First-principles data

Task: estimate the r2SCAN result for Li2RuO3 (lithium ruthenate) (space group C2/m, No. 12).
Answer: nearest neighbours (Ru–O) 1.97 Å and nearest neighbours (Li–O) 1.99 Å

Q: What does HSE06 give for NiAu2Te2 (space group Ibam, No. 72)?
A: The calculated band gap is 0.0 eV.

Task: estimate the r2SCAN + spin-orbit coupling result for MgCN2 (magnesium carbodiimide) (space group R-3m, No. 166).
Answer: valence spin splitting 0.00 meV, valence spin splitting coefficient α 0.00 eV Å, conduction spin splitting 0.00 meV and conduction spin splitting coefficient α 0.00 eV Å

Q: What does r2SCAN give for Y6Ni2Ga (space group Immm)?
A: The absorption of a small sphere in water (400 to 700 nm) is 19 μm²/μm³ and the absorption of a small sphere in water (700 to 1350 nm) is 5.2 μm²/μm³.

Q: What does r2SCAN+U+rVV10 shifted to the HSE06 gap give for CoSb2S2O4F12 (space group P-1)?
A: The refractive index at long wavelengths is 1.55, the electronic permittivity is 2.41, the refractive index at 589 nm is 1.57, the birefringence at long wavelengths is 0.139, the birefringence at 589 nm is 0.150 and the Abbe number is 39.

Q: What does r2SCAN+U give for K2CuCl2F2 (space group Cmce, No. 64)?
A: The volume is 20 Å³ per atom.

Q: What does r2SCAN give for IrSb2 (space group P2_1/c, No. 14)?
A: The hole mass (at 11° from [10−1]) is 0.18 m_e, the hole mass (along b) is 0.34 m_e and the hole mass (at 12° from [101]) is 0.88 m_e.

Q: What does r2SCAN give for Ba3Ga2SnO8 (space group P-3m1, No. 164)?
A: The bulk modulus is 105 GPa.

Q: What does r2SCAN give for CeNiScSe3 (space group Cmcm, No. 63)?
A: The formation energy is -1.7 eV per atom.

Task: estimate the r2SCAN result for Lu2Ti4O11 (space group C2/c).
Answer: electron density of states mass 6.7 m_e, effective density of conduction states at 300 K 4.3e+20 per cm³, distance to the next conduction band 0.01 eV, hole mass 6.5 m_e, hole density of states mass 14 m_e and effective density of valence states at 300 K 1.3e+21 per cm³

Task: estimate the r2SCAN + spin-orbit coupling result for BiSbTeO6 (space group P-31c, No. 163).
Answer: valence spin splitting 0.00 meV, valence spin splitting coefficient α 0.00 eV Å, conduction spin splitting 0.00 meV and conduction spin splitting coefficient α 0.00 eV Å

Task: estimate the r2SCAN result for CaAuInAl (space group Amm2, No. 38).
Answer: plasma frequency 4.21 eV, rms Fermi velocity 7.27 ×10⁵ m/s, resistivity times mean free path 22.0 ×10⁻¹⁶ Ω m², lowest plasma frequency 3.47 eV, highest plasma frequency 5.11 eV and resistivity times mean free path along best axis 15.4 ×10⁻¹⁶ Ω m²